Calculated properties

Ga3P2As in #119, in the unit cell of In3P2As by MACE-MPA-0 (machine-learned potential) -> elastic stiffness c44 33.16 GPa, Voigt-Reuss-Hill Poisson ratio ν_VRH -0.022, longitudinal wave velocity of the polycrystalline aggregate 4.003 km s⁻¹, polycrystalline shear wave velocity 2.861 km s⁻¹, Θ_D (elastic) 305.0 K
zinc tantalate in #136 by SevenNet-l3i5 (machine-learned potential) -> elastic stiffness c44 69.62 GPa, Voigt-Reuss-Hill Poisson ratio ν_VRH 0.318, longitudinal wave velocity of the polycrystalline aggregate 5.921 km s⁻¹, polycrystalline shear wave velocity 3.062 km s⁻¹, Θ_D (elastic) 447.3 K
body-centered cubic elemental potassium by AM05 -> elastic stiffness c44 4.02 GPa, Voigt-Reuss-Hill Poisson ratio ν_VRH 0.313, longitudinal wave velocity of the polycrystalline aggregate 3.322 km s⁻¹, polycrystalline shear wave velocity 1.732 km s⁻¹, Θ_D (elastic) 144.4 K; vs experiment: C44 1.88 GPa (single crystal, 298 K, adiabatic), Poisson's ratio 0.35 (bcc, polycrystal, derived from measured elastic moduli), longitudinal speed of sound 2600 m/s, or 2.6 km/s (bcc, 293 K), transverse speed of sound 1230 m/s (bcc), Debye temperature 100 K (approximate value)
Ni6CSi2 in #189 by PET-OMat-S (machine-learned potential) -> elastic stiffness c44 132.2 GPa, Voigt-Reuss-Hill Poisson ratio ν_VRH 0.331, longitudinal wave velocity of the polycrystalline aggregate 6.562 km s⁻¹, polycrystalline shear wave velocity 3.301 km s⁻¹, Θ_D (elastic) 508.9 K
In2GaSb2As in #156 by PET-OMat-S (machine-learned potential) -> elastic stiffness c44 18.01 GPa, Voigt-Reuss-Hill Poisson ratio ν_VRH 0.286, calculated Vickers hardness (empirical relation) 3.009 GPa, longitudinal wave velocity of the polycrystalline aggregate 3.542 km s⁻¹, polycrystalline shear wave velocity 1.938 km s⁻¹, Θ_D (elastic) 202.2 K
Pt12ZnAl3 in P4/mmm by PET-OMat-S (machine-learned potential) -> elastic stiffness c44 94.16 GPa, Voigt-Reuss-Hill Poisson ratio ν_VRH 0.348, longitudinal wave velocity of the polycrystalline aggregate 4.184 km s⁻¹, polycrystalline shear wave velocity 2.020 km s⁻¹, Θ_D (elastic) 273.8 K
GeSi4C4Sn in R3m by SevenNet-0 (machine-learned potential) -> elastic stiffness c44 54.67 GPa
Li2ClBr in R-3m by SevenNet-0 (machine-learned potential) -> elastic stiffness c44 14.24 GPa, Voigt-Reuss-Hill Poisson ratio ν_VRH 0.261, longitudinal wave velocity of the polycrystalline aggregate 4.141 km s⁻¹, polycrystalline shear wave velocity 2.356 km s⁻¹, Θ_D (elastic) 293.0 K
Zn2HgSeTe2 in P3m1 by DFT (PBEsol) (remark: doubtful) -> elastic stiffness c44 17.46 GPa, Voigt-Reuss-Hill Poisson ratio ν_VRH 0.338, longitudinal wave velocity of the polycrystalline aggregate 3.342 km s⁻¹, polycrystalline shear wave velocity 1.652 km s⁻¹, Θ_D (elastic) 181.3 K
Heusler AuAgZn2 by DFT (PBEsol) -> elastic stiffness c44 64.39 GPa, Voigt-Reuss-Hill Poisson ratio ν_VRH 0.406
Au3PdSn4 in #164 by MACE-MPA-0 (machine-learned potential) -> elastic stiffness c44 21.67 GPa
AgO4I in #121 by vdW-DF-C09 (remark: doubtful) -> elastic stiffness c44 8.12 GPa, Voigt-Reuss-Hill Poisson ratio ν_VRH 0.436
FePd6Ag in #123 by EAM (force field) -> elastic stiffness c44 69.53 GPa, Voigt-Reuss-Hill Poisson ratio ν_VRH 0.377, longitudinal wave velocity of the polycrystalline aggregate 4.646 km s⁻¹, polycrystalline shear wave velocity 2.062 km s⁻¹, Θ_D (elastic) 283.4 K
Ga4BAs5 in R3m by GFN1-xTB (tight binding) -> elastic stiffness c44 29.51 GPa
Li2TaAsO6 in R3 by MACE-MPA-0 (machine-learned potential) -> elastic stiffness c44 127.5 GPa, Voigt-Reuss-Hill Poisson ratio ν_VRH 0.201, longitudinal wave velocity of the polycrystalline aggregate 6.939 km s⁻¹, polycrystalline shear wave velocity 4.247 km s⁻¹, Θ_D (elastic) 649.0 K
InGa2P3 in #156 by PET-OMat-S (machine-learned potential) -> elastic stiffness c44 35.80 GPa, Voigt-Reuss-Hill Poisson ratio ν_VRH 0.256, calculated Vickers hardness (empirical relation) 6.021 GPa, longitudinal wave velocity of the polycrystalline aggregate 5.357 km s⁻¹, polycrystalline shear wave velocity 3.069 km s⁻¹, Θ_D (elastic) 358.5 K
Ba2RuSnO6 in P4/mmm by SevenNet-l3i5 (machine-learned potential) -> elastic stiffness c44 76.36 GPa
ZrTa2Fe in #123 by SevenNet-l3i5 (machine-learned potential) -> elastic stiffness c44 31.55 GPa, Voigt-Reuss-Hill Poisson ratio ν_VRH 0.430, longitudinal wave velocity of the polycrystalline aggregate 4.005 km s⁻¹, polycrystalline shear wave velocity 1.407 km s⁻¹, Θ_D (elastic) 183.2 K
chalcopyrite silver aluminum disulfide by PET-OMAD-S (machine-learned potential) -> elastic stiffness c44 20.47 GPa, Voigt-Reuss-Hill Poisson ratio ν_VRH 0.380, longitudinal wave velocity of the polycrystalline aggregate 4.907 km s⁻¹, polycrystalline shear wave velocity 2.158 km s⁻¹, Θ_D (elastic) 264.1 K
Mn2Co4SiSb in #166 by PET-OMat-S (machine-learned potential) -> elastic stiffness c44 70.03 GPa
Cu2HgSiSe4 in #82 by PET-OMat-S (machine-learned potential) -> elastic stiffness c44 31.18 GPa
Pb4HgSeTe4 in #160 by GFN1-xTB (tight binding) -> elastic stiffness c44 83.88 GPa, Voigt-Reuss-Hill Poisson ratio ν_VRH 0.302, longitudinal wave velocity of the polycrystalline aggregate 3.904 km s⁻¹, polycrystalline shear wave velocity 2.080 km s⁻¹, Θ_D (elastic) 225.9 K
BSbO4 in #141 by SevenNet-0 (machine-learned potential) -> elastic stiffness c44 115.4 GPa, Voigt-Reuss-Hill Poisson ratio ν_VRH 0.261, longitudinal wave velocity of the polycrystalline aggregate 7.771 km s⁻¹, polycrystalline shear wave velocity 4.417 km s⁻¹, Θ_D (elastic) 692.2 K
SrHg in #221, in the unit cell of CaHg by DFT (PBE) -> elastic stiffness c44 33.27 GPa, Voigt-Reuss-Hill Poisson ratio ν_VRH 0.320, longitudinal wave velocity of the polycrystalline aggregate 3.201 km s⁻¹, polycrystalline shear wave velocity 1.647 km s⁻¹, Θ_D (elastic) 182.1 K
ScIn2AlO6 in #146 by SevenNet-l3i5 (machine-learned potential) -> elastic stiffness c44 70.94 GPa, Voigt-Reuss-Hill Poisson ratio ν_VRH 0.315, longitudinal wave velocity of the polycrystalline aggregate 6.867 km s⁻¹, polycrystalline shear wave velocity 3.572 km s⁻¹, Θ_D (elastic) 524.6 K
titanium(III) nitride, in the unit cell of HfN by DFT-LDA -> elastic stiffness c44 139.9 GPa, Voigt-Reuss-Hill Poisson ratio ν_VRH 0.143, longitudinal wave velocity of the polycrystalline aggregate 7.619 km s⁻¹, polycrystalline shear wave velocity 4.918 km s⁻¹, Θ_D (elastic) 720.0 K; vs experiment: unstrained TiN (B1, Fm-3m): Debye temperature 636 K (calorimetric, computed per mole of metal atoms only, low-temperature specific heat); unstrained TiN (Fm-3m): Poisson's ratio 0.25, longitudinal speed of sound 9.4 km/s (Brillouin scattering), transverse speed of sound 5.72 km/s (Brillouin scattering); unstrained TiN (cubic, Fm-3m): C44 163 GPa
ScTaC2 in #166 by SevenNet-0 (machine-learned potential) -> elastic stiffness c44 151.3 GPa, Voigt-Reuss-Hill Poisson ratio ν_VRH 0.284, longitudinal wave velocity of the polycrystalline aggregate 6.860 km s⁻¹, polycrystalline shear wave velocity 3.766 km s⁻¹, Θ_D (elastic) 545.1 K
lead ferrotantalate in #123 by PET-OMat-S (machine-learned potential) -> elastic stiffness c44 64.29 GPa
SiSn in P63mc by GFN1-xTB (tight binding) -> elastic stiffness c44 18.78 GPa, Voigt-Reuss-Hill Poisson ratio ν_VRH 0.342, calculated Vickers hardness (empirical relation) 3.394 GPa, longitudinal wave velocity of the polycrystalline aggregate 4.592 km s⁻¹, polycrystalline shear wave velocity 2.252 km s⁻¹, Θ_D (elastic) 249.4 K
CaFCl in P4/nmm by SevenNet-l3i5 (machine-learned potential) -> elastic stiffness c44 27.20 GPa, Voigt-Reuss-Hill Poisson ratio ν_VRH 0.289, longitudinal wave velocity of the polycrystalline aggregate 5.002 km s⁻¹, polycrystalline shear wave velocity 2.722 km s⁻¹, Θ_D (elastic) 346.4 K
CsTlF2 in #123 by PET-MAD-S 1.6 (machine-learned potential) -> elastic stiffness c44 8.67 GPa, Voigt-Reuss-Hill Poisson ratio ν_VRH 0.326, longitudinal wave velocity of the polycrystalline aggregate 2.691 km s⁻¹, polycrystalline shear wave velocity 1.367 km s⁻¹, Θ_D (elastic) 156.9 K
Nb2Se5 in #139 by SevenNet-0 (machine-learned potential) -> elastic stiffness c44 7.36 GPa